Compound  Symmetry  System  Theory  Result  lab value
quartz (SiO2)  P3121, No. 152  +1% biaxial strain in the (0001) plane  GGA-PBEsol  electron effective mass 0.50 m_0  SiO2 (amorphous): electron mass 0.5 m_e (film, tunnelling effective mass, thermally grown thin oxide, Fowler-Nordheim tunnelling)
KLi2Sb  Fm-3m  -  r2SCAN meta-GGA  formation enthalpy -0.64 eV/atom  -